{"compound": "Ni2W(CN)8", "space_group": "I4/mcm", "system": "holes", "method": "r2SCAN + spin-orbit coupling", "remark": "The undoped crystal's own electrons and holes change the coefficient by 10 μV/K or more up to 10¹⁸ per cm³ at 900 K, and the second set's often at heavier doping and lower temperature too. Those values hang on the gap, and on giving electrons and holes the same relaxation time. r2SCAN usually makes a gap too narrow", "Seebeck coefficient at 300 K (doping 1e+21 per cm³) [μV/K]": 37}
{"compound": "monoclinic La2Te4O11", "space_group": "C2/c, #15", "system": "holes", "method": "HSE06 + spin-orbit coupling", "Seebeck coefficient at 300 K (doping 1e+21 per cm³) [μV/K]": 47}
{"compound": "NiRh4Pt3", "space_group": "I4/mmm", "method": "r2SCAN + spin-orbit coupling", "magnetic anisotropy constant [MJ/m³]": 1.44, "magnetic anisotropy energy [meV per magnetic atom]": 1.0, "magnetic anisotropy field [T]": 8.4, "magnetic hardness parameter": 3.12, "bound on the energy product [kJ/m³]": 37}
{"compound": "orthorhombic AlMnVB2", "space_group": "Amm2, #38", "method": "r2SCAN", "Curie Weiss temperature [K]": -644}
{"compound": "monoclinic Mg2Ba2P3", "space_group": "C2/m, #12", "method": "r2SCAN + spin-orbit coupling", "remark": "The undoped crystal's own electrons and holes change the coefficient by 10 μV/K or more up to 10¹⁸ per cm³ at 600 K and up to 10¹⁹ at 900 K, and the second set's often at heavier doping and lower temperature too. Those values, of which some even have their sign reversed, hang on the gap, and on giving electrons and holes the same relaxation time. r2SCAN usually makes a gap too narrow. HSE06 gives these bands a gap of 0.94 eV", "undoped Seebeck coefficient (second, 300 K) [μV/K]": 7, "undoped Seebeck coefficient (second, 600 K) [μV/K]": -4}
{"compound": "tetragonal Bi4KF13", "space_group": "I-4, #82", "system": "F interstitial (F_i), under the most favorable growth conditions for the defect", "method": "r2SCAN with HSE06 band edges", "formation energy with Fermi level at valence band top (charge +1) [eV]": -0.10}
{"compound": "rhombohedral RbTeF6", "space_group": "R-3m, #166", "method": "r2SCAN", "distance to the next valence band of its spin [eV]": 0.00}
{"compound": "orthorhombic PtNi3", "space_group": "Pmmn, #59", "method": "r2SCAN + spin-orbit coupling", "magnetic anisotropy field [T]": 16}
{"compound": "monoclinic CaScO5As", "space_group": "C2/c, #15", "system": "holes", "method": "HSE06 + spin-orbit coupling", "Seebeck coefficient at 300 K (doping 1e+18 per cm³) [μV/K]": 722, "Seebeck coefficient at 300 K (doping 1e+19 per cm³) [μV/K]": 523, "Seebeck coefficient at 300 K (doping 1e+20 per cm³) [μV/K]": 329, "Seebeck coefficient at 300 K (doping 1e+21 per cm³) [μV/K]": 147}
{"compound": "C15 Cu2Mg", "measured": "Debye temperature 332 K (C15)", "method": "r2SCAN", "longitudinal speed of sound [km/s]": 5.15, "transverse speed of sound [km/s]": 2.62, "Debye temperature [K]": 362}
{"compound": "BaMgAsF", "space_group": "P4/nmm", "system": "Ba on Mg's site, in the growth that favours it most", "method": "r2SCAN with HSE06 band edges", "formation energy with Fermi level at valence band top (charge +1) [eV]": 2.10}
{"compound": "trigonal PaHgCsBr6", "space_group": "P-31c, #163", "method": "r2SCAN+rVV10", "field gradient Vzz (Hg) [×10²¹ V/m²]": 3.02, "field gradient's asymmetry (Hg)": 0.00}